Simulation summary

[r2SCAN] LaAg7Al5 [Imm2, No. 44] (remark: metallic, and in good metals electrons carry most of the heat): bulk-to-shear modulus ratio = 2.45, longitudinal wave velocity = 4.51 km/s, transverse elastic wave velocity vt = 2.32 km/s, mean acoustic wave velocity = 2.60 km/s, Debye temperature (ΘD) = 295 K, κ_min = 0.74 W m⁻¹ K⁻¹
[r2SCAN+rVV10] Y2Bi [I4/mmm] (remark: metallic, and in good metals electrons carry most of the heat): bulk-to-shear modulus ratio = 1.69, longitudinal wave velocity = 3.70 km/s, transverse elastic wave velocity vt = 2.13 km/s, mean acoustic wave velocity = 2.37 km/s, Debye temperature (ΘD) = 228 K, κ_min = 0.47 W m⁻¹ K⁻¹
[r2SCAN] LaAcO2(O2) [Cm, No. 8]: bulk-to-shear modulus ratio = 2.42, longitudinal wave velocity = 5.07 km/s, transverse elastic wave velocity vt = 2.62 km/s, mean acoustic wave velocity = 2.93 km/s, Debye temperature (ΘD) = 343 K, κ_min = 0.89 W m⁻¹ K⁻¹
[r2SCAN+rVV10] Zr2CBi2 [R-3m] (remark: metallic, and in good metals electrons carry most of the heat): bulk-to-shear modulus ratio = 2.46, longitudinal wave velocity = 3.17 km/s, transverse elastic wave velocity vt = 1.63 km/s, mean acoustic wave velocity = 1.82 km/s, Debye temperature (ΘD) = 192 K, κ_min = 0.45 W m⁻¹ K⁻¹
[r2SCAN+rVV10] ZrP2Se6 [R3, No. 146]: bulk-to-shear modulus ratio = 1.42, longitudinal wave velocity = 2.84 km/s, transverse elastic wave velocity vt = 1.71 km/s, mean acoustic wave velocity = 1.90 km/s, Debye temperature (ΘD) = 188 K, κ_min = 0.39 W m⁻¹ K⁻¹
[r2SCAN] ordered Ba0.5Sr0.5In0.5Ga0.5 [Amm2, No. 38] (remark: metallic, and in good metals electrons carry most of the heat): bulk-to-shear modulus ratio = 1.79, longitudinal wave velocity = 3.07 km/s, transverse elastic wave velocity vt = 1.73 km/s, mean acoustic wave velocity = 1.93 km/s, Debye temperature (ΘD) = 174 K, κ_min = 0.33 W m⁻¹ K⁻¹
[r2SCAN+rVV10] CaNi4Bi12 [Im-3] (remark: metallic, and in good metals electrons carry most of the heat): bulk-to-shear modulus ratio = 2.98, longitudinal wave velocity = 3.14 km/s, transverse elastic wave velocity vt = 1.51 km/s, mean acoustic wave velocity = 1.70 km/s, Debye temperature (ΘD) = 171 K, κ_min = 0.39 W m⁻¹ K⁻¹
[r2SCAN] YNi4Sn [Cmmm, No. 65] (remark: metallic, and in good metals electrons carry most of the heat): bulk-to-shear modulus ratio = 2.22, longitudinal wave velocity = 5.38 km/s, transverse elastic wave velocity vt = 2.85 km/s, mean acoustic wave velocity = 3.19 km/s, Debye temperature (ΘD) = 385 K, κ_min = 1.0 W m⁻¹ K⁻¹